Computed values

Ge5P12Te5 (space group Pm); r²SCAN+rVV10; volumetric mass density 4.36 g/cc; energy relative to the most stable decomposition products 39 meV atom⁻¹; energy of cohesion 3.42 eV/atom; density of states at the Fermi level 0.04 per eV per atom
trigonal AlC3NSi3 (space group P3m1, no. 156); PBE0; average volume per atom 10.3 Å³/atom
rhombohedral Te2W (space group R-3m, no. 166); HSE06 hybrid DFT; theoretical smallest valence-to-conduction band separation at the same k-point 1.41 eV
ZnBeTe2 (space group I-42d); HSEsol (remark: without LO-TO splitting); ω_max(Γ) 488 cm⁻¹